Computed values

ωB97M-V//PBE0-D3(BJ) gives the gas-phase reaction SiI3N(C(CH3)(NCH3))(CH3) → SiI3NHCH3 + CH3NCCH2 (remark: not checked against measurements) a ΔH_298K of reaction of 160.8 kJ/mol.
PBE0-D3(BJ)//ωB97X-D3(BJ) predicts that the gas-phase reaction Hf(CH3)2Cp2 + Si(NH2)4 → Hf(CH3)(NH2)Cp2 + Si(CH3)(NH2)3 (second reactant: a molecular model of an amino group; surface modeled: silicon nitride) (remark: not checked against measurements) has a 298 K reaction enthalpy of -35.7 kJ/mol.
r2SCAN-D4//ωB97X-D3(BJ) predicts that the insertion reaction B(CH₃)₃ + SiH₂ → CH₃B(CH₃)SiH₂CH₃ in the gas phase has a 298 K reaction enthalpy of -216.0 kJ/mol.
PBE0-D3(BJ)//ωB97X-D3(BJ) gives the protolytic elimination of HF from RhF₆ + HI to form RhF₅I in the gas phase (remark: the same calculation in ωB97M-V missed its lab check on transition metals' reaction enthalpies; spin-contaminated; a ground state's spin is unsure) a 298 K reaction enthalpy of -152.7 kJ/mol.
r2SCAN-D4//PBE0-D3(BJ) predicts that the gas-phase reaction RhCl3 → RhCl2 + Cl (remark: not checked against measurements; a ground state's spin is unsure) has a ΔH_298K of reaction of 231.7 kJ/mol.
PBE0-D3(BJ) gives the gas-phase reaction RuCp(allyl)(CO) + NH3 → RuCp(NH2)(CO) + propene (remark: not checked against measurements) a ΔH_298K for the reaction of 96.9 kJ/mol and a ΔS of reaction at T = 298 K and p = 1 bar of 44 J/(mol K).
CCSD(T)//PBE0-D3(BJ) gives the gas-phase reaction Ge(OEt)4 + H2O → Ge(OH)(OEt)3 + EtOH (remark: not checked against measurements) a ΔH_298K for the reaction of 7.7 kJ/mol.
r2SCAN-D4//PBE0-D3(BJ) gives the gas-phase reaction InCl2(NEtMe) → InHCl2 + MeN=CHMe (remark: not checked against measurements) a ΔH_298K for the reaction of 76.8 kJ/mol.